Calculated properties

Formula  Case  Method  Remark  Result
amorphous HfO2 with 6.7 OH per nm²  surface Hf atom (bonded to 6 O, and to Cl of the adsorbate; 1.3 Å below the adsorbate-free surface's top heavy atom) beside reacted SiH3Cl (split into SiH3 (on O) and Cl (on Hf)), coverage 0.84 per nm²  HSE06 ΔSCF on r2SCAN+rVV10 geometries  its lab check passed, but had no case like this; one small patch, and a learned potential made the glass; other products may be lower; less sure for a transition metal in a compound  ΔEB(Hf 4f7/2) relative to the substrate line 0.94 eV
β-Si3N4(0001) with 6.0 NH2 and 6.0 NH per nm²  Hf atom (in Cl3H5HfN3Ti; bonded to 3 N, and to 3 N of the surface) of the adsorbed product of the step Hf-N-H* + TiCl4 → Hf-N-TiCl3* + HCl (earlier: HfCl4 binds at N-H and loses Cl as HCl, then NH3 replaces the grafted group's Cl with NH2, releasing HCl (three times)), coverage 0.67 per nm²  PBEsol ΔSCF on r2SCAN+rVV10 geometries  not checked against measurements; the product may have lower forms; less sure for a transition metal in a compound  Hf 4f7/2 binding energy shift relative to Hf bonded to 4 Cl in gas-phase HfCl4 -4.67 eV
α-cristobalite SiO2(101) with 2.4 OSiMe3 and 2.4 OH per nm²  Hf atom (in a molecule with no bond to the surface; bonded to 4 N) of intact adsorbed Hf(NEt2)4, coverage 0.61 per nm²  r2SCAN ΔSCF on r2SCAN+rVV10 geometries  not checked against measurements; one of several forms of this termination; less sure for a transition metal in a compound  core-level Hf 4f7/2 binding-energy shift (relative to Hf bonded to 4 N in gaseous Hf(NEt2)4) -0.60 eV; initial-state part of the Hf 4f7/2 shift (relative to Hf bonded to 4 N in gaseous Hf(NEt2)4) -0.08 eV; final-state (screening) part of the Hf 4f7/2 shift (relative to Hf bonded to 4 N in gaseous Hf(NEt2)4) -0.52 eV
hydroxylated monoclinic ZrO2(001) surface (7.5 bridging OH/nm²)  Hf atom (in C6H17HfN2O; bonded to 2 N and O, and to 3 O of the surface) of the adsorbed product of the step O-Hf(NEtMe)3* + H2O → O-Hf(NEtMe)2(OH)* + HNEtMe (earlier: Hf(NEtMe)4 binds at O-H and loses NEtMe as HNEtMe), coverage 0.93 per nm²  PBEsol ΔSCF on r2SCAN+rVV10 geometries  not checked against measurements; the product may have lower forms; less sure for a transition metal in a compound  Hf 4f7/2 binding energy shift relative to Hf bonded to 4 N in gas-phase Hf(NEtMe)4 0.46 eV
Mo(110), with half a layer of O in threefold hollows (2×1)  Hf atom (bonded to 4 N, and to 2 O of the surface) of intact adsorbed Hf(NEtMe)4, coverage 0.55 per nm²  r2SCAN ΔSCF on r2SCAN+rVV10 geometries  not checked against measurements; at best metastable, as a reacted form is lower; less sure for a transition metal in a compound  core-level Hf 4f7/2 binding-energy shift (relative to Hf bonded to 4 N in gaseous Hf(NEtMe)4, after adding the adsorbate-free surface's work function) 0.62 eV; initial-state part of the Hf 4f7/2 shift (relative to Hf bonded to 4 N in gaseous Hf(NEtMe)4, after adding the adsorbate-free surface's work function) 2.31 eV; final-state (screening) part of the Hf 4f7/2 shift (relative to Hf bonded to 4 N in gaseous Hf(NEtMe)4, after adding the adsorbate-free surface's work function) -1.69 eV
bare Cu(100)  Hf atom (bonded to 3 N and 5 C) of intact adsorbed HfCp(NMe2)3, coverage 0.99 per nm²  PBEsol ΔSCF on r2SCAN+rVV10 geometries  not checked against measurements; less sure for a transition metal in a compound  core-level Hf 4f7/2 binding-energy shift (relative to Hf bonded to 3 N and 5 C in gaseous HfCp(NMe2)3, after adding the adsorbate-free surface's work function) 0.58 eV